* amorphous SiO$_2$ film surface with an areal OH density of 4.1/nm², dimethylbis(methylcyclopentadienyl)hafnium adsorbed on a full inhibitor layer of (dimethylamino)trimethylsilane (bound by SiMe3(NMe2) + H* → SiC3H9* + C2H7N; 2.8 per nm²), less one molecule per cell,, lateral cell area: 1.45 nm²: transition-state theory on r²SCAN+rVV10 (remark: not checked against measurements; one patch of a glass that a learned potential made; the slab has a lower form; with estimated vibrations) Arrhenius activation energy for molecular desorption (250 °C) 0.72 eV, log10 of the desorption prefactor of the molecularly adsorbed species in s⁻¹ at 250 °C 18.4, lg(k$_{des}$/s⁻¹), molecular desorption, T = 150 °C 9.8, lg(k$_{des}$/s⁻¹), molecular desorption, T = 250 °C 11.4, lg(k$_{des}$/s⁻¹), molecular desorption, T = 350 °C 12.5